First-principles data

| Crystal | Symmetry | Method | Formation energy from the elements [eV atom⁻¹] |
|---|---|---|---|
| C28H26N4O8 | P-1 | r2SCAN+rVV10 | -0.28 |
| Ca2PdPtSn4 | Amm2 | r²SCAN | -0.72 |
| CoNi4Zn5 | P4/mmm | r²SCAN | -0.20 |
| Sr2CaSi6 | P6/mmm | r²SCAN | -0.34 |
| NaNd4N2I7 | Pna21 | r2SCAN+rVV10 | -1.72 |
| Ru5Rh4 | I4/mmm | r²SCAN | 0.03 |
| Sc6CuSb2 | P-62m | r²SCAN | -0.65 |
| Na2Li2ZnTeO6 | C2 | r²SCAN | -1.78 |